Formula & Symmetry & Case & lab value & Functional & Remark & Result \\
\hline
fcc Mo & - & - & - & PET-MAD-S 1.6 (machine-learned potential) & doubtful: the cell is unstable against strain in DFT & single-crystal elastic constant C11 76.73 GPa; single-crystal elastic constant C12 206.1 GPa; single-crystal elastic constant C44 -39.91 GPa \\
Ba2 La1 O6 Ta1 & R3̄ & - & - & GGA-PBEsol & doubtful: the cell is unstable against strain in DFT & single-crystal elastic constant C11 160.7 GPa; single-crystal elastic constant C12 162.9 GPa; single-crystal elastic constant C13 92.23 GPa; single-crystal elastic constant C33 178.5 GPa; single-crystal elastic constant C44 -19.70 GPa \\
Al6 La1 & Pm3̄m & - & - & r²SCAN & doubtful: the cell is unstable against strain in DFT & single-crystal elastic constant C11 97.69 GPa; single-crystal elastic constant C12 13.14 GPa; single-crystal elastic constant C44 -20.42 GPa \\
K1 Se6 Te2 & R3̄m & - & - & PET-MAD-S 1.6 (machine-learned potential) & - & single-crystal elastic constant C11 26.93 GPa; single-crystal elastic constant C12 21.94 GPa; single-crystal elastic constant C13 14.42 GPa; single-crystal elastic constant C33 41.74 GPa; single-crystal elastic constant C44 0.16 GPa \\
As2 Pb1 Sn1 & R3m & - & - & PET-OMAD-S+D3(BJ) (machine-learned potential) & - & single-crystal elastic constant C11 51.90 GPa; single-crystal elastic constant C12 12.71 GPa; single-crystal elastic constant C13 2.53 GPa; single-crystal elastic constant C33 41.01 GPa; single-crystal elastic constant C44 -15.24 GPa \\
Cl4 Cs1 In1 & R3̄m & - & - & GGA-PBEsol & doubtful: the cell is unstable against strain in DFT & single-crystal elastic constant C11 13.28 GPa; single-crystal elastic constant C12 51.84 GPa; single-crystal elastic constant C13 21.58 GPa; single-crystal elastic constant C33 34.27 GPa; single-crystal elastic constant C44 16.25 GPa \\
rhombohedral Ba₂BiSbO₆ & - & - & - & r²SCAN & doubtful: the cell is unstable against strain in DFT & single-crystal elastic constant C11 155.6 GPa; single-crystal elastic constant C12 158.5 GPa; single-crystal elastic constant C13 92.72 GPa; single-crystal elastic constant C33 194.9 GPa; single-crystal elastic constant C44 20.09 GPa \\
Bi1 Cl4 Cu1 & R3̄m & - & - & PET-MAD-S 1.6 (machine-learned potential) & - & single-crystal elastic constant C11 37.10 GPa; single-crystal elastic constant C12 28.13 GPa; single-crystal elastic constant C13 27.09 GPa; single-crystal elastic constant C33 32.98 GPa; single-crystal elastic constant C44 12.62 GPa \\
Ga2 Ge1 O6 Zn1 & P6̄m2 & - & - & MACE-MPA-0 (machine-learned potential) & - & single-crystal elastic constant C11 212.4 GPa; single-crystal elastic constant C12 218.1 GPa; single-crystal elastic constant C13 52.50 GPa; single-crystal elastic constant C33 69.94 GPa; single-crystal elastic constant C44 43.14 GPa \\
Cu1 O6 Sn2 Zn1 & R3 & - & - & SevenNet-0 (machine-learned potential) & - & single-crystal elastic constant C11 224.5 GPa; single-crystal elastic constant C12 150.8 GPa; single-crystal elastic constant C13 99.58 GPa; single-crystal elastic constant C33 180.0 GPa; single-crystal elastic constant C44 -19.68 GPa \\
Ti & Im-3m & - & - & GFN1-xTB (tight binding) & doubtful: the cell is unstable against strain in DFT & single-crystal elastic constant C11 105.6 GPa; single-crystal elastic constant C12 147.5 GPa; single-crystal elastic constant C44 92.43 GPa \\
L21 MnFe₂Si & - & - & - & r²SCAN & not the ground state; doubtful & single-crystal elastic constant C11 148.6 GPa; single-crystal elastic constant C12 154.5 GPa; single-crystal elastic constant C44 149.4 GPa \\
Al1 Ga2 N3 & P3̄m1 & lattice parameters set to AlSc₂N₃ values & - & MACE-MPA-0 (machine-learned potential) & - & single-crystal elastic constant C11 268.4 GPa; single-crystal elastic constant C12 61.57 GPa; single-crystal elastic constant C13 8.53 GPa; single-crystal elastic constant C33 327.7 GPa; single-crystal elastic constant C44 -140.7 GPa \\
Ni & Fm-3m & - & C11 251 GPa (fcc, single crystal), C12 147.3 GPa (cubic, single crystal, 298 K), C44 123.5 GPa (fcc, single crystal, 300 K), Poisson's ratio 0.312 (polycrystal, 293 K, soft), longitudinal speed of sound 5.6 km/s (isotropic), transverse speed of sound 3080 m/s (fcc) & GGA-PBE & - & single-crystal elastic constant C11 277.4 GPa; single-crystal elastic constant C12 158.8 GPa; single-crystal elastic constant C44 130.0 GPa; Hill-averaged Poisson ratio 0.294; longitudinal wave velocity of the polycrystalline aggregate 6.015 km s⁻¹; polycrystalline transverse sound velocity 3.251 km s⁻¹ \\
LaAlGa2S6 & P4/mmm & - & - & SevenNet-l3i5 (machine-learned potential) & - & single-crystal elastic constant C11 36.71 GPa; single-crystal elastic constant C12 103.6 GPa; single-crystal elastic constant C13 58.03 GPa; single-crystal elastic constant C33 94.61 GPa; single-crystal elastic constant C44 0.20 GPa \\
Ca1 Cd1 Se3 Zn1 & P3m1 & - & - & GGA-PBEsol & doubtful: the cell is unstable against strain in DFT & single-crystal elastic constant C11 62.61 GPa; single-crystal elastic constant C12 37.34 GPa; single-crystal elastic constant C13 33.90 GPa; single-crystal elastic constant C33 82.27 GPa; single-crystal elastic constant C44 -3.42 GPa \\
Fe1 Ni1 Pb1 Zn1 & P4mm & - & - & PET-OMat-S (machine-learned potential) & - & single-crystal elastic constant C11 87.25 GPa; single-crystal elastic constant C12 73.35 GPa; single-crystal elastic constant C13 63.48 GPa; single-crystal elastic constant C33 100.3 GPa; single-crystal elastic constant C44 -8.53 GPa \\
Al2 Ga3 N6 Y1 & P3m1 & - & - & PET-MAD-S 1.6 (machine-learned potential) & - & single-crystal elastic constant C11 308.3 GPa; single-crystal elastic constant C12 105.8 GPa; single-crystal elastic constant C13 98.88 GPa; single-crystal elastic constant C33 344.5 GPa; single-crystal elastic constant C44 -182.2 GPa \\
Cu1 Ni2 Ti1 & Fm3̄m & - & - & EAM (force field) & - & single-crystal elastic constant C11 113.2 GPa; single-crystal elastic constant C12 118.9 GPa; single-crystal elastic constant C44 85.62 GPa \\
C1 Nb2 Si1 & R3̄m & - & - & PET-OMAD-S (machine-learned potential) & - & single-crystal elastic constant C11 241.0 GPa; single-crystal elastic constant C12 127.6 GPa; single-crystal elastic constant C13 156.7 GPa; single-crystal elastic constant C33 281.3 GPa; single-crystal elastic constant C44 -8.37 GPa \\
cubic Ag2O & Pn-3m & - & - & PET-OMAD-S (machine-learned potential) & - & single-crystal elastic constant C11 79.58 GPa; single-crystal elastic constant C12 86.67 GPa; single-crystal elastic constant C44 -2.71 GPa \\
O2 Si1 & P4₂/mnm & lattice parameters set to GeO₂ values & - & rigid-ion Morse (force field) & - & single-crystal elastic constant C11 252.2 GPa; single-crystal elastic constant C12 -25.11 GPa; single-crystal elastic constant C13 192.3 GPa; single-crystal elastic constant C33 323.0 GPa; single-crystal elastic constant C44 -14.46 GPa \\
SnSe & Fm-3m & on the lattice of GeSe & - & r²SCAN & - & single-crystal elastic constant C11 279.4 GPa; single-crystal elastic constant C12 36.14 GPa; single-crystal elastic constant C44 -9.34 GPa \\
Ca1 Cd1 Pt2 & Fm3̄m & - & - & AM05 & doubtful: the cell is unstable against strain in DFT & single-crystal elastic constant C11 71.95 GPa; single-crystal elastic constant C12 132.5 GPa; single-crystal elastic constant C44 63.13 GPa \\